First-principles data

Crystal  Space group  Case  Theory  Remark  Result
titanium aluminide  P4/mmm  one H atom captured by the Al monovacancy, H in 4-fold Ti coordination  r2SCAN  not checked against measurements; run without spin, though r2SCAN would give the crystal moments  vacancy trapping energy of interstitial hydrogen neglecting zero-point energy (positive when trapping is favorable) 0.68 eV; binding energy Eb between the vacancy and the H interstitial (zero-point vibrations included, positive if binding is favourable) 0.67 eV
gaseous GaMeI  -  name: iodo(methyl)gallium  PBE0-D3(BJ)//ωB97X-D3(BJ)  not checked against measurements; probably a little low, as the bonds to iodine come out too short  vertical electron affinity 1.39 eV; vertical electron detachment energy of the anion 2.34 eV
F_O defect in a-In-Ga-Zn-O with a cation ratio of In:Ga:Zn = 1:1:2  -  on O site, pre-defect bond distances 1.97 Å to Zn and 2.12/2.17/2.30 Å to In  HSE06 (relaxed in HSE06)  a learned potential made the glass; not checked against measurements; one site in one model; includes a lasting rearrangement of the glass  (−/+) level's depth below the conduction band minimum -0.10 eV
bixbyite In2O3  Ia-3  Cl on O's site, charge +1, atom: In with 5 O at 2.07 to 2.20 Å and 1 Cl at 2.49 Å, 2.5 Å from the defect  HSE06 ΔSCF on r2SCAN geometries  such values missed their lab check, which had only other elements  In 3d XPS chemical shift vs. the equivalent site in the defect-free crystal 0.72 eV; In 3d XPS chemical shift vs. the mean of all indium sites in the defect-free crystal 0.68 eV
B2 LuMg  Pm-3m  r2SCAN structure  LAK + Boltzmann transport with a constant mean free path  the same calculation in r2SCAN missed its lab check; the mean Hall coefficient's sign depends on the scattering that is assumed  ordinary Hall coefficient R0 in the weak-field limit at 295 K (negative for electron-like carriers) 0.008 ×10⁻¹⁰ m³/C
Ca1 Cu2 Ge2  I4/mmm  -  PBEsol  not checked against measurements  λep 0.309; a-axis transport EPC constant 0.318; transport electron-phonon coupling strength λtr for current along c 0.304; Allen-Dynes logarithmic average phonon frequency 13.7 meV
the gas-phase ion-pair formation e⁻ + C5Me5H → C9H13⁺ (SMILES CC1=C(C)C(C)=C(C)[CH]1) + CH3⁻ + e⁻  -  parent molecule: pentamethylcyclopentadiene  B2GP-PLYP-D3(BJ)//ωB97X-D3(BJ)  not checked against measurements; a ground state's spin is unsure  thermochemical reaction threshold ΔE(0 K) 9.90 eV
La/Ga co-doped CaTiO₃ perovskite (4 La replacing Ca and 4 Ga replacing Ti per 8 f.u.)  -  a single unstressed quasi-random cell  r2SCAN+rVV10  not checked against measurements; the perovskite cell's tilts and polarity may come from its cation order  energy with respect to 0.5 CaTiO₃ + 0.5 LaGaO₃ in their perovskite phases 40.9 meV per formula unit
graphene-adsorbed Mo(CO)₆ (free-standing sheet, no substrate)  -  molecular adsorbate, areal density 0.77 nm⁻²  r2SCAN+rVV10  -  shortest non-bonded adsorbate O to surface C distance 3.23 Å
RhF2 adsorbed on Al/Rh-terminated RhAl(110)  -  -  r2SCAN+rVV10//rev-vdW-DF2  the same calculation in rev-vdW-DF2 missed its lab check  ΔEf (vs. Rh(s), HF(g), H₂(g)) -0.38 eV
wurtzite AlN with B on 16.7% of the cation sites, with the dopants filling adjacent basal planes in turn  -  stress-free, Al40B8N48 cell, single domain  r2SCAN+rVV10  not checked against measurements  stiffness coefficient C11 375 GPa; stiffness coefficient C12 126 GPa; stiffness coefficient C13 112 GPa; stiffness coefficient C33 399 GPa; stiffness coefficient C44 120 GPa
amorphous oxide of In and Zn in the atomic ratio 1:3  -  O atom (bonded to 4 Zn; 2.91 Å from the defect) at interstitial H (charge -1; as a hydroxyl; nearest metals Zn at 2.2 Å, Zn at 2.3 Å, Zn at 2.4 Å, Zn at 2.6 Å and In at 2.8 Å)  LAK on r2SCAN geometries  such values missed their lab check; a learned potential made the glass; it may ionize in a larger cell; metals trap two of the electrons, and in HSE06 such forms are almost never as stable as charge +1  ¹⁷O quadrupole coupling constant (C_Q) -2.47 MHz